Computed values

| crystal | symmetry | case | method | remark | result |
|---|---|---|---|---|---|
| Ca2SnO4 | Pbam | Be substituting for Sn, 1 in 4 | r²SCAN | - | net magnetic moment of the simulation cell (spin only) 2 Bohr magnetons; highest spin magnetic moment among all atomic sites 0.587 Bohr magnetons |
| Ni2Si4Zr3 (010) | C2/m | thickness t = 7.8 Å | r²SCAN | - | density of states N(E) averaged over approximately E_F ± 0.2 eV 0.447 states/eV per atom |
| AuCuPd4 (110) | P4/mmm | thickness t = 11.7 Å | WC | doubtful: it includes the strain energy of another functional's geometry | specific surface energy 1.89 J/m² |
| Al2GeTe (110) | I-42d | thickness t = 14.8 Å | MS-PBEl | - | electron affinity χ 4.23 eV |